Calculated properties

- Li5 O5 Ta1 (#12): r2SCAN electron density-of-states effective mass 2.1 m₀, conduction-band effective DOS at 300 K 7.8e+19 cm^-3, energy separation to the next conduction band 0.04 eV, hole effective mass 2.0 m₀, m*_DOS,h 6.4 m₀, Nv at 300 K 4e+20 cm^-3
- Sr3Au2Zn2Sb4 (P-3m1): r2SCAN+rVV10 Fermi-level density of states 0.033 per eV per atom
- Br6 Cs1 Cu1 Ir1 (#5): r2SCAN+rVV10 net magnetic moment μ 0.1 μB/atom
- Ag1 Ca1 La1 Pt1 (#38): r2SCAN stiffness coefficient c11 99.1 GPa, stiffness coefficient c12 59.1 GPa, stiffness coefficient c13 51.8 GPa, stiffness coefficient c22 87.0 GPa, stiffness coefficient c23 36.9 GPa, stiffness coefficient c33 80.3 GPa
- Ni4 P2 Tb1 (#136): r2SCAN interband imaginary permittivity ε″ at 3 eV 9.7, interband imaginary permittivity ε″ at 5 eV 8.1
- Ag2 Cu1 F6 (#14): r2SCAN atomic volume 14 A^3/atom
- Al1 H2 Rb1 (#62): r2SCAN atomic volume 21 A^3/atom
- C8H6N2O3S (#19): r2SCAN+rVV10 closest C–H contact distance 1.08 Å, closest C–N contact distance 1.15 Å, closest O–N contact distance 1.22 Å, shortest C–C distance 1.39 Å, closest O–S contact distance 1.49 Å